Calculated properties

amorphous In-Zn oxide (In:Zn = 1:2), O atom (neighbours Zn at 1.97 Å (which has 4 O), Zn at 2.14 Å (4 O), In at 2.25 Å (6 O), In at 2.34 Å (5 O), In at 2.62 Å (6 O); 2.53 Å from the defect) at interstitial H (charge 0; as H on metal; nearest metals Zn at 1.8 Å, Zn at 2.0 Å, In at 2.2 Å, Zn at 3.1 Å and Zn at 3.1 Å)
functional: HSE06 on r2SCAN geometries
remark: a learned potential made the glass; the structure isn't a minimum in HSE06; this form is never the stable one in HSE06
A_iso(¹⁷O): -16.5 MHz
smallest-magnitude principal component of the oxygen-17 hyperfine interaction: -0.2 MHz
principal ¹⁷O HFCC (middle in magnitude): 0.2 MHz
¹⁷O HFC tensor principal value of greatest magnitude: -49.5 MHz

gas-phase reaction [PbBr2]2 → 2 PbBr2
functional: ωB97M(2)//PBE0-D3(BJ)
remark: not checked against measurements
dissociation enthalpy ΔH at 298 K: 122.9 kJ/mol

Ta3Ge (space group I-4), r2SCAN structure
functional: LAK + Boltzmann transport with a constant relaxation time
remark: the same calculation in r2SCAN missed its lab check on Hall coefficients for a constant mean free path
ordinary Hall effect (OHE) coefficient in a weak a-axis magnetic field at 295 K (negative for electrons): 8.78 ×10⁻¹⁰ m³/C
low-field ordinary Hall coeff. (295 K, B ∥ c, n-type negative): -4.41 ×10⁻¹⁰ m³/C
295 K ordinary Hall coeff. (low field, avg. over directions, − for electrons, + for holes): 4.38 ×10⁻¹⁰ m³/C

HfCl₄/β-Si₃N₄(10-10) adsorption system, bare surface, adsorbed as the whole molecule, 0.76 per square nanometre
functional: RPBE-D3//r2SCAN+rVV10
remark: not checked against measurements; partly dissociated, with a bond stretched by over 18%; at best metastable, as a reacted form is lower in r2SCAN+rVV10
adsorbate binding energy Eb (more negative = stronger binding): -1.79 eV

monoclinic ZnGaInO₄ (space group No. 10), N_O–Si_Ga pair, row-ordered Ga/Zn, charge state 0, at the O site coordinated by 2 Ga (1.90 Å) and 2 Zn (1.99–2.34 Å)
functional: r2SCAN
average Bader charge of 2 O atoms 2.1 Å from the defect center: -1.50 e
atoms-in-molecules (AIM) charge of one oxygen atom 2.2 Å from the defect's center: -1.49 e
atoms-in-molecules (AIM) charge of one gallium atom 2.5 Å from the defect's center: 1.86 e
atoms-in-molecules (AIM) charge of one zinc atom 2.5 Å from the defect's center: 1.28 e
atoms-in-molecules (AIM) charge of one zinc atom 2.6 Å from the defect's center: 1.32 e
atoms-in-molecules (AIM) charge of one oxygen atom 2.8 Å from the defect's center: -1.30 e

gaseous W(CF3)F5, name: pentafluoro(trifluoromethyl)tungsten
functional: ωB97M-V//ωB97X-D3(BJ)
energy of the optimised, rearranged cation relative to the vertically ionised molecule: -3.02 eV
ΔE for anion relaxation from the neutral equilibrium structure: -0.85 eV

c-Si, Au_Si–Cᵢ pair, charge 0, spin 3/2, about Cs symmetry, nucleus: Si with 3 Si at 2.38 to 2.39 Å and 1 Au at 2.53 Å, 5.66 Å from the atom with the most spin
functional: HSE06
remark: a state with opposed spins is lower; the ground state is unsure
Voronoi spin population of the atom: 0.084 electrons
l = 0 projected spin population in the atom's PAW sphere: 0.005 electrons
p-orbital spin population in the atom's PAW sphere: 0.023 electrons
d-orbital spin population in the atom's PAW sphere: 0.005 electrons

rutile TiO₂ supercell (8 formula units) with 2 In and 1 Mo substituting for Ti atoms, lowest-energy configuration found, zero stress, space group Imm2, ideal rutile axes a ≤ b
functional: LDA
remark: not checked against measurements; the cell is polar, so this may be a frozen ferroelectric's response; undoped rutile TiO2 comes out much too soft; includes local shifts around the defects
P_ion (formal charges): 16.3 μC cm⁻²

Si nitride Si-N bond cleavage by F⁻ (SiF₃-NHSiH₃ cluster, water as solvent), with 3 extra explicit water molecules and 1 M etchant, via an associative route
functional: DLPNO-CCSD(T)/CBS//B3LYP-D4 plus ωB97M-V/SMD solvation
remark: this method missed its lab check
relative Gibbs energy of the pre-reactive complex (25 °C, separated reactants as zero): 22.5 kJ/mol
ΔG for forming the first intermediate, an adduct, from the separate reactants at 25 °C: -28.8 kJ/mol
Gibbs free energy of TS2 (Si–O bond formation) relative to the separated reactants at 25 °C: 7.8 kJ/mol
G(INT2, adduct) − G(separated reactants) at 25 °C: 6.5 kJ/mol
ΔG(TS3, 2 H transfers) vs. separated reactants at 25 °C: 29.3 kJ/mol
ΔG(separated reactants → adduct IM3) at 25 °C: -43.7 kJ/mol

polar orthorhombic (Pca21) Hf0.5Zr0.5O2 with Ce on 6.25% of the cation sites, stress-free, one quasi-random Hf15Zr15Ce2O64 cell, single domain, axis 1 the long one and 3 along the polarization as counted from fluorite
functional: LDA
remark: not checked against measurements
piezoelectric charge coefficient (d33): -3.4 pm/V
piezoelectric charge coefficient (d31): -0.8 pm/V
piezoelectric charge coefficient (d32): -2.3 pm/V
piezoelectric charge coefficient (d15): -1.3 pm/V
piezoelectric charge coefficient (d24): 8.5 pm/V
clamped-film piezoelectric coefficient d33,f along c: -4.54 pm/V

pristine Cu(111), reaction FC6H4NH2 → C6H5FN* + H* (by N-H scission), supercell area of 0.88 nm²
functional: rev-vdW-DF2//r2SCAN+rVV10
remark: not checked against measurements
adsorbed-product state energy with respect to the isolated reactants (with annealing of the surface): -0.28 eV

OH-covered bixbyite-type Y₂O₃(111) with 3.1 nm⁻² bridge-bonded OH, after one-for-one Cl-for-OH exchange of 1.0 OH nm⁻², reaction OH(surface) + 1/2 Cl2(g) → Cl(surface) + 1/2 O2(g) + 1/2 H2(g), cell area 1.94 nm²
functional: r2SCAN+rVV10
remark: not checked against measurements
average ΔE of reaction over the coverage range from zero to the present coverage: 0.44 eV

(100) surface of HfF₄, ligand transfer F* + SiCl2(CH3)2 → Cl* + SiFCl(CH3)2, which hands Cl to a top Hf atom (originally bonded to 6 F), cell area 1.52 nm²
functional: transition-state theory on ωB97M-V//r2SCAN+rVV10
remark: r2SCAN+rVV10 missed its lab check on barriers
log10 r (r in s⁻¹ per free site) from the gas phase at 1 Torr, 150 °C: -1.5
log10 r (r in s⁻¹ per free site) from the gas phase at 1 Torr, 250 °C: -1.2
log10 r (r in s⁻¹ per free site) from the gas phase at 1 Torr, 350 °C: -1.0
common logarithm of the elementary-step rate constant in s⁻¹ at 150 °C, referenced to the adsorbed state: -0.2
common logarithm of the elementary-step rate constant in s⁻¹ at 250 °C, referenced to the adsorbed state: 2.2
common logarithm of the elementary-step rate constant in s⁻¹ at 350 °C, referenced to the adsorbed state: 3.7

β-Ga₂O₃ (space group No. 12), V_Ga–Hᵢ pair, charge -1, spin 1/2, on the Ga site with 4 O at a mean 1.84 Å, about Cs symmetry, nucleus: Ga with 6 O at 1.92 to 2.09 Å, 1.98 Å from the atom with the most spin, mean of 2 alike
functional: HSE06
remark: the isotropic part lacks core polarization
⁶⁹Ga A-tensor eigenvalue of least magnitude: -84.1 MHz
gallium-69 hyperfine parameter along the principal axis of second-strongest coupling: -84.8 MHz
⁶⁹Ga principal hyperfine coupling constant (largest in magnitude): -86.5 MHz

gaseous GaMe2(acac), name: (acetylacetonato)dimethylgallium
functional: ωB97M-V//ωB97X-D3(BJ)
carbon 2p content of the orbital vacated by vertical electron removal: 62 %
oxygen 2p content of the orbital vacated by vertical electron removal: 32 %
rms radius of the hole orbital for vertical ionization: 2.2 Å

CCH₂CH₂CCCH₂CHC on Ir(111)
functional: rev-vdW-DF2
Bader charge on the adsorbate (net): -0.77 e
ΔΦ (after minus before adsorption) at one adsorbate per 1.03 nm²: -1.35 eV
highest harmonic wavenumber of the adsorbate: 3042 1/cm

reaction [Co(NO₃)(H₂O)₅]⁺(aq) ⇌ [Co(NO₃)(OH)(H₂O)₄](aq) + H⁺(aq), ligand, in any protonation state: nitrate
functional: ωB97M-V/SMD//B3LYP-D4 with no outer waters and a literature proton hydration energy
remark: this method missed its lab check; the method's mean absolute error on like measurements is 4.1 log units
−log₁₀ Ka (T = 25 °C): 9.2
standard free energy of reaction (ΔG°_r, 25 °C): 52.7 kJ/mol

4H-SiC (0001) surface with all dangling bonds capped by H, reaction H* + H* → H2(g) (recombinative desorption) at two neighbouring top atoms (Si-H and Si-H), surface supercell of 0.98 nm²
functional: HSE06-D3(BJ)//r2SCAN+rVV10
remark: r2SCAN+rVV10 missed its lab check on barriers; a spin crossing wasn't calculated
energy barrier: 3.32 eV
max(Ej − Ei) over all states i and later states j of the reaction path, including the desorbed state: 3.36 eV

aqueous-phase Si–N bond breaking by HF in silicon nitride modeled by the SiF₃-N(SiH₃)₂ cluster, with 3 extra explicit water molecules and 1 M etchant, via an associative route
functional: DLPNO-CCSD(T)/CBS//B3LYP-D4 plus ωB97M-V/SMD solvation
remark: this method missed its lab check
ΔG(separated reactants → adduct IM3) at 25 °C: -21.8 kJ/mol
Gibbs free energy of the fourth transition state (Si-N bond cleavage) relative to the separated reactants at 25 °C: -10.3 kJ/mol
relative Gibbs energy of the post-reaction complex (25 °C, separated reactants as zero): -35.3 kJ/mol

amorphous GaZnO_x (Ga/Zn = 1/2), O atom (bonded to 2 Ga and 1 Zn; 3.40 Å from the defect) at an O vacancy (charge 0; the missing O was bonded to 1 Ga and 2 Zn; nearest metals Ga at 1.5 Å, Zn at 1.6 Å, Zn at 2.0 Å, Ga at 3.1 Å and Zn at 3.6 Å)
functional: HSE06 on r2SCAN geometries
remark: such values missed their lab check; a learned potential made the glass; the sign means little, as η is near 1
¹⁷O quadrupolar coupling constant C_Q: 3.59 MHz

gas-phase dissociation (CH2SiCl2)2⁻ → C2H3Cl4Si2 (SMILES Cl[Si]1(Cl)[CH][Si](Cl)(Cl)C1) + H⁻, parent molecule: 1,1,3,3-tetrachloro-1,3-disilacyclobutane
functional: ωB97M-V//ωB97X-D3(BJ)
remark: not checked against measurements
ΔE_diss(0 K): 4.04 eV

the gas-phase dissociative electron attachment e⁻ + Ni(MeCp)(allyl) → Ni(MeCp)⁻ + allyl
functional: r2SCAN-D4//ωB97X-D3(BJ)
remark: not checked against measurements; a ground state's spin is unsure
thermochemical onset at 0 K: 2.67 eV

cubic Mo (space group No. 229), free-standing 1.12 nm thick (110) film, 5 atomic layers thick, top surface covered by an ordered nitrogen overlayer at 7.1 atoms nm⁻²
functional: r2SCAN
perpendicular offset Δz of N above the highest-lying atom of the film: 1.02 Å
smallest N adatom–Mo nearest-neighbour separation: 1.94 Å

cubic NiSi₂ (space group No. 225), Ge_Si defect
functional: RPBE
remark: not checked against measurements; the real crystal may never be dilute in its defects
relative formation energy of Ge (most stable site = 0) under extreme Ni-rich conditions, at which a native defect forms at no energy cost: 0.00 eV
relative formation energy of Ge (most stable site = 0) under extreme Si-rich conditions, at which a native defect forms at no energy cost: 0.00 eV
formation energy relative to the most stable Ge site, at the midpoint of the chemical potential range: 0.00 eV

wz-GaN with a cation-site Sc concentration of 58.3%, fully relaxed, single Sc₂₈Ga₂₀N₄₈ SQS, single domain
functional: LDA
remark: the same calculation in r2SCAN+rVV10 missed its lab check; uncertain, as one strain is very soft
piezoelectric charge coefficient (d33): 116.1 pm/V
piezoelectric charge coefficient (d31): -36.9 pm/V
piezoelectric charge coefficient (d15): -1.0 pm/V

gaseous SnI2, name: tin diiodide
functional: r2SCAN-D4//ωB97X-D3(BJ)
remark: not checked against measurements; probably a little low, as the bonds to iodine come out too short
electron affinity at the fixed neutral geometry: 1.65 eV
vertical detachment energy of the anion: 1.92 eV

pair of neutral Cl and Zn atoms in vacuum, lowest electronic state found, relative to the separated-atom limit
functional: scalar-relativistic LDA
remark: not checked against measurements
V(r = 1.8 Å): -1.660 eV
V(r = 2 Å): -2.566 eV

initial complex formed between NbCl₅ and SiH₂ in the gas phase en route to the insertion product Nb(SiH₂Cl)Cl₄, spin-zero state
functional: PW6B95-D3(BJ)//ωB97X-D3(BJ)
remark: not checked against measurements
enthalpy relative to the separated reactants at 298 K: -125.4 kJ/mol

non-crystalline SiO₂ with 4.1 surface OH groups per square nanometer, reaction O-H* + Hf(OtBu)4 → O-Hf(OtBu)3* + tBuOH (Hf(OtBu)4 = tetrakis(tert-butoxo)hafnium) at a full inhibitor layer of acetic acid (bound by AcOH + OH* → C2H3O2* + H2O; 3.4 per nm²), less one molecule per cell,, supercell area of 1.45 nm²
functional: optB88-vdW//r2SCAN+rVV10
remark: not checked against measurements; one patch of a glass that a learned potential made; the slab has a lower form
adsorbed-product state energy with respect to the isolated reactants: -1.79 eV

OH on bare θ-TaN(0001) with an Ta outermost layer, adsorbed as the whole molecule, 1.12 per square nanometre
functional: RPBE
remark: the same calculation in r2SCAN+rVV10 missed its lab check; the surface is metastable, as it has a lower form; at best metastable, as a reacted form is lower in r2SCAN+rVV10
adsorbate binding energy Eb (more negative = stronger binding): -4.87 eV

pristine Ru(0001), reaction Ru(PhEt)(Et-chd) → Ru(PhEt)* + Et-chd* (Ru(PhEt)(Et-chd) = (1-ethyl-1,4-cyclohexadiene)(ethylbenzene)ruthenium) at a full inhibitor layer of butanal (bound by butanal → C4H7O* + ½ H2; 3.8 per nm²), 1.57 nm² periodic slab, gas held at 10 Pa
functional: transition-state theory on optB88-vdW//r2SCAN+rVV10
remark: not checked against measurements; a surface atom is drawn up, over an unknown barrier; from a constrained structure, not a true saddle; its electronic state is in doubt; the inhibitors move aside, over an unknown barrier; with estimated vibrations
log10 k_fwd (k_fwd in s⁻¹, adsorbed reactant) at 250 °C: -36.2

subsurface H interstitial at the Si-terminated PtSi(011) surface, axes b < a < c, 1.3 H atoms/nm², most stable site 2.37 to 4.73 Å deep
functional: rev-vdW-DF2
lowest of the three H normal-mode frequencies in a rigid host: 295 1/cm
H vibrational frequency (second highest of three modes, frozen lattice): 479 1/cm
H vibrational frequency (highest of three modes, frozen lattice): 1524 1/cm